At the r²SCAN level, Sc₄Pt₂Cu (space group R3̄m) shows a V_zz at the Cu nucleus of 0.38 ×10²¹ V/m², a η_Q(Cu) of 0.00, a magnitude of the Cu quadrupole coupling constant of 2.03 MHz and a frequency of the uppermost Cu NQR line of 1.02 MHz. According to r²SCAN, Y₆Ni₂₀P₁₃ (space group P6̄) has an average Bader volume per Y atom of 13.6 Å³, an average Bader volume per Ni atom of 11.4 Å³ and an average Bader volume per P atom of 15.7 Å³. According to r²SCAN+rVV10, EuSnI₄ (space group C2/m) has an energy above the hull (EAH) of 5 meV/atom, a crystal binding energy relative to isolated atoms of 3.13 eV/atom, a D_calc of 5.11 g/cm3 and a DFT+SOC formation energy of -1.163 eV/atom. At the r²SCAN+rVV10 level, CuGeSe₃ (space group P2₁/m) shows an unscreened intraband plasma energy of 2.95 eV, a minimum unscreened plasma energy over polarizations of 0.34 eV, a lowest plasmon energy of 1.12 eV, an interband absorption onset energy of 1.08 eV, a width Δ(ħω) of the transparency band above the plasmon of 0.00 eV and an opaque-surface solar absorptance α_sol of 66 %. At the r²SCAN level, Lu₃CmS₆ (space group P2₁/m) shows a calculated electronic band gap of 1.41 eV. According to r²SCAN, Y₃Pd₇As₄ (space group C2/m) has a mean atomic volume of 17.8 A^3/atom. According to r²SCAN+rVV10 shifted to the HSE06 gap, Rb2LaBiSe4 (space group P2/m) has a long-wavelength refractive index of 2.56, a high-frequency dielectric constant of 6.55, a real part of the complex refractive index at 589 nm of 2.84, a Δn (long-wavelength limit) of 0.229, a birefringence Δn at 589 nm of 0.370 and an optical absorption edge at 1 μm⁻¹ (direct transitions only) of 2.69 eV. According to r²SCAN+rVV10, Tl₄USe₄ (space group C2/m) has a m_e* at 5° from the (100) plane normal of 1.6 m_0, an electron effective mass along b of 2.8 m_0 and an effective mass of electrons at an angle of 5° to the crystallographic c axis of 3.7 m_0.